Relaxed structures from a DFT study of interstitial C near the interface of Al2O3 on 4H-SiC(0001)

They can include metastable forms and reference structures, such as a clean host or a free molecule. Learned potentials proposed many of the starting structures, and made any amorphous part.

A periodic cell (Al50C76H4O81Si75, charge +2), relaxed in r2SCAN:
286
Lattice="11.0974 0 0 -0.4268 11.0892 0 0.2194 0.2714 24.2736" pbc="T T T"
C 8.16 0.785 0.111
C 10.312 3.064 0.214
C 7.299 3.73 0.205
C 4.268 4.424 0.169
C 6.468 6.641 0.213
C 0.421 8.197 0.185
C 8.65 8.906 0.241
C 5.568 9.615 0.172
C 0.041 0.08 0.282
C 5.161 1.503 0.308
C 3.419 7.505 0.266
C 2.577 10.467 0.267
C 2.201 2.323 0.366
C 1.277 5.221 0.36
C 9.438 5.956 0.4
Si 4.725 6.175 0.746
Si 6.47 0.25 0.786
Si 8.591 2.506 0.773
Si 5.593 3.255 0.826
Si 1.694 7.004 0.826
Si 6.866 8.386 0.769
Si 0.865 9.889 0.847
Si 8.979 10.674 0.824
Si 0.446 1.83 0.868
Si 7.709 5.431 0.879
Si 9.886 7.681 0.916
Si 3.907 9.198 0.892
Si 3.479 1.06 0.969
Si 2.626 4.042 0.985
Si 10.688 4.725 1.023
C 6.458 0.284 2.72
C 8.59 2.509 2.724
C 5.59 3.253 2.744
C 4.725 6.213 2.701
C 6.88 8.426 2.707
C 9.004 10.659 2.741
C 3.464 1.048 2.821
C 0.478 1.803 2.777
C 2.606 4.012 2.841
C 7.712 5.453 2.78
C 1.756 6.951 2.75
C 9.817 7.686 2.78
C 3.866 9.193 2.775
C 0.908 9.932 2.755
C 10.7 4.74 2.871
Si 0.06 6.494 3.344
Si 5.159 7.939 3.345
Si 10.297 9.427 3.292
Si 1.748 0.562 3.395
Si 9.861 1.29 3.376
Si 6.88 2.015 3.353
Si 3.902 2.777 3.423
Si 0.898 3.514 3.443
Si 8.98 4.224 3.411
Si 5.998 4.978 3.374
Si 3.042 5.743 3.392
Si 8.117 7.183 3.372
Si 2.151 8.678 3.409
Si 7.299 10.146 3.356
Si 4.332 10.896 3.401
C 0.055 8.07 4.769
C 1.756 0.57 5.297
C 9.879 1.249 5.291
C 6.881 2.022 5.272
C 3.888 2.773 5.313
C 0.888 3.543 5.331
C 8.996 4.238 5.311
C 5.999 4.976 5.282
C 3.041 5.73 5.298
C 0.029 6.628 5.307
C 8.096 7.175 5.29
C 5.167 7.936 5.269
C 2.246 8.706 5.322
C 10.361 9.277 5.269
C 7.313 10.132 5.271
C 4.336 10.908 5.298
Si 6.462 0.305 5.921
Si 3.482 1.051 5.933
Si 0.471 1.787 5.947
Si 8.572 2.495 5.935
Si 5.6 3.255 5.925
Si 2.615 4.006 5.947
Si 7.686 5.444 5.937
Si 4.752 6.219 5.933
Si 6.839 8.43 5.932
Si 3.946 9.192 5.946
Si 10.671 4.706 5.979
Si 1.87 6.982 5.984
Si 1.01 9.961 5.973
Si 8.963 10.651 5.951
Si 9.654 7.636 6.09
C 6.451 0.293 7.803
C 3.465 1.042 7.811
C 0.48 1.778 7.822
C 8.574 2.514 7.817
C 5.607 3.264 7.809
C 2.613 4.002 7.826
C 10.713 4.749 7.833
C 7.726 5.478 7.814
C 4.745 6.22 7.819
C 1.756 6.949 7.835
C 6.867 8.431 7.817
C 3.899 9.177 7.832
C 0.907 9.904 7.823
C 9.015 10.641 7.809
C 9.847 7.7 7.873
Si 5.179 1.538 8.441
Si 8.137 0.791 8.456
Si 2.196 2.275 8.463
Si 10.281 2.994 8.455
Si 7.302 3.767 8.476
Si 4.327 4.491 8.459
Si 1.335 5.217 8.48
Si 9.417 5.961 8.495
Si 6.45 6.703 8.479
Si 3.479 7.452 8.48
Si 0.482 8.179 8.479
Si 8.549 8.939 8.491
Si 5.599 9.665 8.486
Si 2.625 10.417 8.476
Si 10.725 11.139 8.456
C 8.122 0.781 10.34
C 5.176 1.548 10.305
C 10.271 2.989 10.326
C 4.325 4.487 10.347
C 9.449 5.997 10.341
C 8.567 8.94 10.345
C 10.726 11.116 10.328
C 2.199 2.279 10.362
C 7.315 3.794 10.382
C 1.326 5.206 10.371
C 6.461 6.703 10.357
C 3.454 7.443 10.365
C 0.479 8.162 10.352
C 5.587 9.655 10.378
C 2.608 10.421 10.364
Si 0.477 1.764 10.921
Si 8.55 2.504 10.919
Si 8.996 10.661 10.938
Si 6.404 0.296 10.997
Si 3.489 1.063 10.974
Si 5.614 3.263 10.951
Si 2.623 4.001 10.97
Si 10.69 4.725 10.966
Si 4.76 6.215 10.971
Si 1.75 6.919 10.988
Si 9.854 7.721 10.99
Si 6.864 8.422 11.027
Si 3.879 9.166 10.981
Si 0.907 9.881 10.972
Si 7.775 5.537 11.063
H 0.507 1.72 12.392
O 10.581 4.673 12.543
H 4.729 6.193 12.459
O 6.185 0.349 12.62
O 3.626 1.144 12.64
O 8.427 2.446 12.568
O 5.591 3.189 12.614
O 2.762 4.015 12.641
O 1.827 6.874 12.641
O 9.748 7.897 12.632
O 6.902 8.287 12.619
O 3.766 9.259 12.623
O 0.889 9.673 12.604
O 9.072 10.745 12.562
O 7.995 5.709 12.683
Al 4.258 10.831 13.503
Al 3.974 2.882 13.601
Al 8.11 7.438 13.586
Al 9.357 4.12 13.688
Al 1.998 8.486 13.708
Al 10.182 9.436 13.725
Al 9.576 1.053 13.779
Al 6.901 2.366 13.771
Al 2.556 5.431 13.954
O 10.334 2.633 14.134
O 10.519 11.137 14.4
O 7.967 1.033 14.613
O 5.133 1.925 14.639
O 7.738 3.776 14.599
O 8.697 8.925 14.626
O 2.714 10.162 14.603
O 3.932 4.395 14.738
O 2.879 7.096 14.734
O 2.072 1.748 14.842
O 0.464 8.731 14.785
Al 1.129 11.12 14.883
O 1.259 4.582 14.964
Al 0.713 2.838 15.058
O 9.758 5.252 15.058
O 5.169 10.443 15.134
O 7.615 6.832 15.25
Al 7.923 5.145 15.744
Al 6.692 11.177 15.783
Al 0.131 5.519 15.99
Al 3.837 9.62 16.074
Al 8.147 8.393 16.233
Al 4.752 1.394 16.267
Al 4.45 4.416 16.424
Al 2.851 7.176 16.497
O 10.971 2.4 16.624
Al 0.384 8.624 16.614
O 0.607 10.715 16.609
O 0.991 6.897 16.657
O 6.245 4.398 16.753
O 4.539 8.009 16.823
O 2.319 8.899 16.849
O 6.412 1.387 16.895
O 7.374 10.019 16.907
O 3.484 11.132 17.024
O 4.067 2.795 17.14
O 9.71 8.468 17.148
O 8.883 5.064 17.323
O 3.264 5.548 17.268
Al 0.243 0.966 17.576
O 0.341 4.712 17.637
Al 6.862 2.956 17.686
Al 10.039 3.575 17.744
O 7.298 7.451 17.722
Al 1.93 10.466 17.853
O 8.538 2.62 18.079
Al 5.633 7.782 18.202
O 1.859 1.126 18.381
Al 1.876 5.19 18.401
Al 8.649 6.48 18.361
O 9.673 11.216 18.549
Al 3.291 2.143 18.583
O 0.582 9.083 18.608
Al 7.118 10.316 18.684
O 5.544 9.484 18.888
Al 9.899 9.087 18.961
O 10.645 2.602 19.215
O 2.389 3.581 19.202
O 6.172 3.46 19.349
Al 9.155 1.46 19.391
O 9.825 7.25 19.42
O 2.694 10.014 19.351
O 4.606 1.196 19.471
O 5.362 6.455 19.505
O 7.37 0.816 19.559
O 8.19 9.309 19.61
O 1.692 6.451 19.675
Al 4.309 10.479 19.661
O 8.139 5.512 19.77
Al 1.787 8.427 19.814
Al 6.478 5.114 19.931
Al 1.024 2.838 20.091
Al 5.934 2.042 20.437
O 3.388 8.136 20.592
Al 9.435 6.289 20.915
O 1.522 1.369 21.034
Al 4.426 6.889 21.035
O 10.211 9.693 20.965
O 9.621 1.163 21.196
O 0.678 4.179 21.171
Al 1.503 5.815 21.409
Al 8.508 9.185 21.394
O 4.513 10.339 21.429
Al 11.161 0.268 21.475
O 1.374 9.094 21.506
O 4.428 2.56 21.599
O 3.418 5.478 21.6
O 11.022 6.842 21.734
O 8.287 7.396 21.718
O 7.203 2.337 21.79
O 6.44 5.142 21.777
O 5.725 7.878 21.845
O 9.249 4.683 22.014
Al 3.032 9.336 22.016
O 7.265 10.358 21.967
Al 2.993 1.443 22.105
Al 8.256 0.941 22.358
Al 7.654 3.954 22.502
Al 6.879 6.782 22.55
Al -0.015 8.537 22.479
Al 5.747 9.597 22.47
Al 3.94 4.066 22.595
Al 10.844 4.183 22.708
O 2.758 10.963 23.027
O 0.388 0.374 23.135
O 3.524 8.058 23.119
O 9.354 9.164 23.111
O 2.605 2.812 23.171
O 1.222 5.239 23.211
H 5.354 1.767 23.487
H 9.707 6.253 23.585

A periodic cell (Al50C76H4O81Si75, charge +3, net moment 1 μB), relaxed in r2SCAN:
286
Lattice="11.0974 0 0 -0.4268 11.0892 0 0.2194 0.2714 24.2736" pbc="T T T"
C 8.136 0.798 0.133
C 2.606 10.52 0.124
C 10.287 3.11 0.208
C 7.294 3.75 0.204
C 4.265 4.449 0.177
C 6.458 6.656 0.22
C 0.4 8.208 0.177
C 5.554 9.63 0.178
C 11.047 0.162 0.315
C 5.159 1.534 0.3
C 2.196 2.353 0.34
C 3.402 7.528 0.267
C 8.639 8.914 0.257
C 1.266 5.25 0.373
C 9.43 5.993 0.42
Si 0.842 9.976 0.36
Si 6.447 0.268 0.796
Si 0.431 1.905 0.832
Si 8.575 2.525 0.785
Si 5.593 3.283 0.834
Si 4.716 6.196 0.756
Si 1.681 7.029 0.845
Si 6.852 8.396 0.786
Si 8.927 10.674 0.848
Si 3.477 1.099 0.938
Si 7.702 5.449 0.893
Si 3.887 9.216 0.873
Si 2.62 4.071 0.984
Si 10.673 4.761 1.041
Si 9.873 7.709 0.971
C 1.101 10.403 2.294
C 6.435 0.295 2.725
C 0.448 1.848 2.746
C 8.579 2.509 2.726
C 5.599 3.28 2.746
C 4.708 6.226 2.708
C 6.87 8.434 2.718
C 3.518 1.112 2.803
C 2.598 4.013 2.839
C 7.697 5.45 2.785
C 1.719 6.918 2.771
C 9.803 7.644 2.838
C 3.84 9.212 2.774
C 8.994 10.653 2.762
C 10.68 4.743 2.878
C 0.728 9.476 3.068
Si 1.818 0.81 3.422
Si 9.84 1.298 3.405
Si 6.87 2.026 3.369
Si 3.931 2.825 3.438
Si 8.964 4.223 3.437
Si 5.994 4.994 3.393
Si 3.037 5.723 3.42
Si 8.088 7.16 3.413
Si 5.163 7.942 3.362
Si 7.261 10.161 3.386
Si 4.323 10.915 3.426
Si 0.88 3.549 3.462
Si 0.017 6.455 3.477
Si 2.289 8.505 3.526
Si 10.035 9.318 3.534
C 1.737 0.552 5.272
C 9.846 1.293 5.302
C 6.857 2.025 5.28
C 3.881 2.774 5.32
C 0.886 3.506 5.336
C 8.98 4.238 5.324
C 5.993 4.991 5.293
C 3.019 5.73 5.315
C 8.125 7.196 5.308
C 5.15 7.943 5.277
C 7.279 10.157 5.287
C 4.3 10.9 5.309
C 0.03 6.466 5.351
C 2.183 8.658 5.362
C 10.236 9.419 5.365
Si 6.434 0.305 5.928
Si 3.457 1.046 5.938
Si 0.448 1.784 5.947
Si 8.551 2.519 5.94
Si 5.592 3.267 5.934
Si 7.698 5.474 5.94
Si 4.727 6.222 5.938
Si 6.851 8.434 5.933
Si 0.88 9.91 5.935
Si 2.598 4.003 5.954
Si 10.689 4.731 5.962
Si 1.737 6.93 5.985
Si 9.825 7.676 5.97
Si 3.898 9.176 5.96
Si 8.964 10.673 5.958
C 6.427 0.294 7.811
C 3.443 1.04 7.813
C 0.465 1.771 7.824
C 8.552 2.516 7.828
C 5.592 3.267 7.819
C 2.596 3.998 7.834
C 10.697 4.73 7.84
C 7.714 5.482 7.821
C 4.729 6.22 7.825
C 9.841 7.698 7.832
C 6.852 8.434 7.818
C 3.876 9.171 7.839
C 0.89 9.905 7.812
C 8.983 10.661 7.829
C 1.74 6.94 7.853
Si 5.155 1.54 8.444
Si 8.115 0.794 8.467
Si 2.173 2.275 8.466
Si 10.261 2.999 8.457
Si 7.287 3.776 8.481
Si 4.306 4.494 8.464
Si 1.308 5.216 8.488
Si 9.414 5.98 8.473
Si 6.434 6.71 8.476
Si 3.447 7.446 8.482
Si 0.453 8.176 8.471
Si 8.552 8.933 8.466
Si 5.579 9.665 8.483
Si 2.591 10.412 8.47
Si 10.703 11.134 8.455
C 5.16 1.545 10.31
C 10.258 2.978 10.333
C 9.436 5.998 10.335
C 8.556 8.937 10.336
C 10.718 11.112 10.332
C 8.103 0.781 10.354
C 2.186 2.272 10.368
C 7.301 3.796 10.391
C 4.31 4.482 10.354
C 1.311 5.197 10.384
C 6.444 6.703 10.355
C 3.441 7.436 10.371
C 0.469 8.16 10.355
C 5.571 9.652 10.377
C 2.596 10.415 10.365
Si 0.469 1.753 10.932
Si 8.545 2.499 10.933
Si 8.992 10.652 10.943
Si 6.399 0.286 11.01
Si 3.478 1.05 10.985
Si 5.606 3.255 10.964
Si 2.611 3.99 10.982
Si 10.677 4.713 10.972
Si 4.75 6.206 10.983
Si 1.739 6.909 10.997
Si 9.851 7.712 10.992
Si 6.867 8.417 11.031
Si 3.869 9.153 10.99
Si 0.9 9.871 10.981
Si 7.772 5.535 11.071
H 0.502 1.71 12.403
O 10.547 4.665 12.548
H 4.725 6.185 12.471
O 6.175 0.34 12.63
O 8.427 2.449 12.582
O 5.583 3.176 12.624
O 1.818 6.864 12.648
O 9.742 7.892 12.632
O 6.894 8.295 12.623
O 3.756 9.249 12.631
O 0.887 9.669 12.615
O 9.071 10.738 12.566
O 3.617 1.13 12.65
O 2.753 3.999 12.652
O 7.968 5.726 12.685
Al 4.253 10.82 13.517
Al 3.967 2.864 13.613
Al 8.102 7.436 13.589
Al 9.358 4.083 13.71
Al 2.004 8.468 13.71
Al 10.187 9.422 13.727
Al 9.578 1.031 13.793
Al 6.894 2.354 13.78
Al 2.553 5.412 13.963
O 10.34 2.61 14.156
O 10.519 11.118 14.416
O 7.965 1.023 14.617
O 5.13 1.908 14.649
O 7.733 3.763 14.606
O 8.7 8.917 14.626
O 2.722 10.148 14.62
O 3.927 4.377 14.744
O 2.879 7.078 14.738
O 0.473 8.717 14.788
O 2.076 1.726 14.859
Al 1.132 11.097 14.885
O 1.257 4.561 14.974
Al 0.719 2.817 15.079
O 9.755 5.23 15.07
O 5.171 10.434 15.151
O 7.62 6.826 15.255
Al 7.92 5.136 15.742
Al 6.699 11.166 15.791
Al 0.129 5.501 15.994
Al 3.843 9.601 16.085
Al 8.161 8.385 16.233
Al 4.755 1.372 16.277
Al 4.448 4.397 16.428
Al 2.856 7.154 16.5
Al 0.395 8.606 16.611
O 0.619 10.689 16.618
O 10.981 2.376 16.653
O 0.993 6.878 16.662
O 6.241 4.385 16.751
O 4.544 7.986 16.813
O 6.414 1.37 16.91
O 2.326 8.877 16.868
O 7.404 10.018 16.91
O 4.06 2.775 17.142
O 9.725 8.464 17.147
O 3.497 11.108 17.057
O 8.864 5.03 17.33
O 3.262 5.528 17.275
Al 0.252 0.929 17.576
O 0.33 4.697 17.644
Al 6.882 2.949 17.673
O 7.315 7.444 17.721
Al 10.035 3.553 17.76
Al 1.935 10.441 17.871
O 8.548 2.578 18.082
Al 5.646 7.768 18.183
O 1.854 1.101 18.408
Al 1.868 5.175 18.4
Al 8.645 6.45 18.359
Al 3.282 2.133 18.583
O 0.587 9.073 18.626
O 9.7 11.209 18.592
Al 7.14 10.307 18.684
O 5.56 9.478 18.848
Al 9.902 9.048 18.955
O 2.376 3.564 19.214
O 10.617 2.622 19.274
O 6.196 3.445 19.338
Al 9.178 1.448 19.424
O 9.825 7.225 19.41
O 2.705 9.998 19.375
O 4.602 1.2 19.495
O 5.375 6.443 19.491
O 7.397 0.799 19.593
O 8.203 9.3 19.619
Al 4.331 10.481 19.614
O 1.686 6.436 19.674
O 8.138 5.497 19.775
Al 1.785 8.403 19.816
Al 6.48 5.097 19.926
Al 1.013 2.837 20.118
Al 5.975 2.033 20.426
O 3.377 8.095 20.587
Al 9.428 6.275 20.907
Al 4.446 6.871 21.012
O 10.223 9.632 20.989
O 1.527 1.37 21.081
O 0.691 4.179 21.197
O 9.7 1.104 21.288
Al 1.525 5.807 21.408
Al 8.507 9.17 21.404
O 4.583 10.285 21.36
O 1.387 9.116 21.525
Al 10.811 11.276 21.465
O 4.487 2.611 21.584
O 3.43 5.481 21.597
O 11.027 6.823 21.721
O 8.288 7.384 21.721
O 7.248 2.33 21.785
O 6.431 5.129 21.778
O 5.721 7.858 21.853
Al 3.082 9.333 21.948
Al 3.08 1.499 22.041
O 9.243 4.697 22.016
O 7.281 10.347 21.988
Al 8.269 0.926 22.381
Al 7.66 3.953 22.503
Al -0.029 8.496 22.457
Al 5.761 9.583 22.47
Al 3.984 4.096 22.597
Al 6.88 6.769 22.558
Al 10.837 4.237 22.716
O 2.938 11.027 22.914
O 3.509 8.093 23.126
O 9.341 9.151 23.129
O 2.646 2.826 23.151
O 1.228 5.266 23.225
O 0.203 11.113 23.191
H 5.379 1.799 23.48
H 9.695 6.302 23.605

A periodic cell (Al50C76H4O81Si75, charge +4), relaxed in r2SCAN:
286
Lattice="11.0974 0 0 -0.4268 11.0892 0 0.2194 0.2714 24.2736" pbc="T T T"
C 8.135 0.798 0.13
C 2.606 10.522 0.119
C 10.285 3.11 0.205
C 7.292 3.751 0.201
C 4.262 4.452 0.175
C 6.457 6.657 0.218
C 0.399 8.206 0.176
C 5.555 9.632 0.176
C 11.044 0.162 0.314
C 5.158 1.536 0.298
C 2.195 2.354 0.333
C 3.398 7.534 0.26
C 8.639 8.914 0.253
Si 0.841 9.975 0.349
C 1.262 5.247 0.364
C 9.429 5.994 0.419
Si 6.448 0.268 0.793
Si 0.43 1.904 0.829
Si 8.574 2.524 0.782
Si 5.595 3.283 0.833
Si 4.719 6.195 0.756
Si 1.68 7.027 0.844
Si 6.853 8.396 0.784
Si 8.925 10.674 0.846
Si 3.478 1.099 0.937
Si 7.702 5.447 0.891
Si 3.89 9.22 0.872
Si 2.623 4.067 0.984
Si 10.67 4.756 1.039
Si 9.874 7.708 0.969
C 1.099 10.408 2.288
C 6.433 0.296 2.723
C 0.446 1.85 2.745
C 8.576 2.511 2.724
C 5.596 3.282 2.744
C 4.705 6.228 2.707
C 6.868 8.435 2.716
C 3.516 1.113 2.801
C 2.595 4.013 2.838
C 7.694 5.451 2.783
C 1.718 6.918 2.769
C 9.801 7.645 2.836
C 3.838 9.212 2.772
C 8.992 10.655 2.76
C 10.677 4.744 2.876
C 0.728 9.478 3.061
Si 1.815 0.811 3.418
Si 9.838 1.299 3.403
Si 6.869 2.026 3.367
Si 3.93 2.824 3.436
Si 8.961 4.223 3.435
Si 5.993 4.994 3.391
Si 3.035 5.724 3.419
Si 8.087 7.161 3.41
Si 5.163 7.943 3.361
Si 7.261 10.162 3.383
Si 4.322 10.915 3.423
Si 0.877 3.549 3.46
Si 0.014 6.456 3.474
Si 2.286 8.507 3.522
Si 10.036 9.319 3.529
C 1.734 0.553 5.27
C 9.842 1.295 5.301
C 6.854 2.027 5.279
C 3.878 2.776 5.319
C 0.883 3.507 5.335
C 8.977 4.24 5.323
C 5.99 4.992 5.292
C 3.016 5.731 5.315
C 0.027 6.467 5.348
C 8.122 7.198 5.306
C 5.148 7.944 5.276
C 7.276 10.159 5.285
C 4.297 10.901 5.307
C 2.179 8.659 5.359
C 10.234 9.421 5.361
Si 6.43 0.306 5.926
Si 3.452 1.048 5.936
Si 0.445 1.786 5.945
Si 8.547 2.522 5.939
Si 5.588 3.268 5.933
Si 7.694 5.476 5.939
Si 4.723 6.224 5.937
Si 6.848 8.436 5.93
Si 0.877 9.912 5.931
Si 2.594 4.005 5.953
Si 10.685 4.734 5.96
Si 1.734 6.933 5.983
Si 9.822 7.679 5.967
Si 3.893 9.177 5.957
Si 8.961 10.675 5.955
C 6.425 0.295 7.809
C 3.44 1.04 7.812
C 0.462 1.772 7.823
C 8.549 2.517 7.827
C 5.588 3.267 7.818
C 2.594 3.998 7.835
C 10.694 4.731 7.839
C 7.711 5.482 7.82
C 4.726 6.22 7.824
C 9.839 7.699 7.829
C 6.85 8.435 7.816
C 3.873 9.171 7.837
C 0.887 9.905 7.81
C 8.981 10.663 7.827
C 1.737 6.94 7.852
Si 5.15 1.542 8.445
Si 8.111 0.796 8.469
Si 2.169 2.277 8.469
Si 10.256 3.001 8.459
Si 7.281 3.778 8.485
Si 4.301 4.495 8.469
Si 1.303 5.218 8.491
Si 9.409 5.984 8.473
Si 6.427 6.713 8.477
Si 3.442 7.448 8.483
Si 0.449 8.179 8.471
Si 8.548 8.937 8.466
Si 5.573 9.667 8.482
Si 2.587 10.414 8.47
Si 10.7 11.137 8.457
C 5.158 1.544 10.309
C 10.256 2.977 10.333
C 9.432 6 10.334
C 8.554 8.939 10.335
C 10.718 11.112 10.332
C 8.101 0.781 10.353
C 2.186 2.271 10.367
C 7.296 3.798 10.392
C 4.306 4.481 10.357
C 1.307 5.195 10.384
C 6.44 6.705 10.353
C 3.439 7.435 10.37
C 0.467 8.159 10.352
C 5.569 9.651 10.373
C 2.594 10.413 10.363
Si 0.47 1.75 10.938
Si 8.544 2.498 10.941
Si 8.994 10.651 10.95
Si 6.401 0.282 11.015
Si 3.478 1.045 10.99
Si 5.603 3.251 10.979
Si 2.61 3.986 10.992
Si 10.676 4.709 10.976
Si 4.75 6.203 10.991
Si 1.739 6.905 11.003
Si 9.853 7.709 10.999
Si 6.87 8.415 11.035
Si 3.871 9.149 10.997
Si 0.902 9.866 10.987
Si 7.771 5.534 11.078
H 0.505 1.711 12.407
O 10.531 4.67 12.548
H 4.728 6.185 12.477
O 6.174 0.335 12.629
O 3.614 1.12 12.65
O 8.422 2.454 12.584
O 5.573 3.168 12.632
O 1.817 6.863 12.65
O 9.741 7.894 12.633
O 6.892 8.3 12.624
O 3.761 9.248 12.633
O 0.89 9.662 12.616
O 9.071 10.741 12.569
O 2.745 3.994 12.656
O 7.957 5.739 12.685
Al 4.257 10.817 13.529
Al 3.937 2.841 13.636
Al 8.099 7.442 13.598
Al 9.359 4.076 13.724
Al 2.003 8.463 13.722
Al 10.197 9.417 13.739
Al 9.583 1.026 13.805
Al 6.89 2.356 13.79
Al 2.557 5.408 13.975
O 10.347 2.606 14.152
O 10.536 11.118 14.41
O 7.967 1.023 14.618
O 5.125 1.889 14.649
O 7.733 3.764 14.608
O 8.702 8.922 14.627
O 2.725 10.15 14.621
O 3.924 4.367 14.75
O 2.882 7.076 14.74
O 2.096 1.748 14.836
O 0.473 8.703 14.792
Al 1.148 11.115 14.889
O 1.255 4.567 14.974
Al 0.725 2.824 15.08
O 9.755 5.228 15.074
O 5.179 10.422 15.151
O 7.621 6.828 15.257
Al 7.916 5.138 15.749
Al 6.703 11.162 15.792
Al 0.129 5.505 15.999
Al 3.851 9.598 16.09
Al 8.164 8.386 16.237
Al 4.762 1.371 16.287
Al 4.452 4.397 16.432
Al 2.863 7.154 16.504
O 10.991 2.375 16.648
Al 0.402 8.603 16.617
O 0.631 10.702 16.615
O 6.247 4.386 16.75
O 1.001 6.875 16.671
O 4.549 7.984 16.814
O 6.422 1.37 16.91
O 2.33 8.878 16.868
O 7.411 10.018 16.912
O 4.067 2.776 17.145
O 9.73 8.464 17.145
O 3.505 11.106 17.061
O 8.866 5.028 17.333
O 3.267 5.527 17.276
Al 0.26 0.934 17.584
O 0.331 4.695 17.645
Al 6.89 2.949 17.672
O 7.321 7.445 17.722
Al 10.039 3.552 17.758
Al 1.94 10.443 17.873
O 8.555 2.574 18.079
Al 5.652 7.768 18.181
O 1.863 1.105 18.413
Al 1.869 5.178 18.396
Al 8.651 6.451 18.36
Al 3.289 2.139 18.588
O 0.59 9.075 18.622
O 9.709 11.203 18.596
Al 7.141 10.307 18.684
O 5.562 9.477 18.848
Al 9.903 9.053 18.95
O 2.381 3.569 19.216
O 10.626 2.613 19.267
O 6.202 3.443 19.335
Al 9.183 1.444 19.422
O 9.829 7.229 19.413
O 2.706 10 19.38
O 4.606 1.201 19.497
O 5.379 6.44 19.486
O 7.402 0.799 19.596
O 8.207 9.302 19.619
Al 4.333 10.483 19.61
O 1.686 6.438 19.672
O 8.142 5.498 19.777
Al 1.786 8.401 19.811
Al 6.484 5.095 19.921
Al 1.019 2.835 20.115
Al 5.983 2.031 20.421
O 3.38 8.093 20.584
Al 9.428 6.276 20.905
Al 4.449 6.866 21
O 10.227 9.63 20.995
O 1.53 1.37 21.084
O 0.694 4.176 21.197
O 9.704 1.104 21.29
Al 1.526 5.805 21.4
Al 8.507 9.169 21.4
O 4.583 10.287 21.359
O 1.39 9.11 21.526
Al 10.814 11.277 21.461
O 4.49 2.612 21.585
O 3.429 5.484 21.597
O 11.027 6.816 21.725
O 8.289 7.384 21.723
O 7.249 2.329 21.787
O 6.428 5.128 21.776
O 5.714 7.856 21.855
Al 3.086 9.332 21.936
Al 3.085 1.5 22.036
O 9.242 4.696 22.017
O 7.283 10.346 21.989
Al 8.27 0.925 22.375
Al -0.031 8.493 22.448
Al 7.659 3.952 22.497
Al 5.763 9.583 22.464
Al 3.989 4.098 22.59
Al 6.878 6.768 22.552
Al 10.834 4.233 22.708
O 2.941 11.028 22.916
O 3.505 8.099 23.129
O 9.339 9.151 23.132
O 2.647 2.826 23.152
O 1.227 5.264 23.227
O 0.207 11.109 23.194
H 5.378 1.801 23.477
H 9.694 6.302 23.603
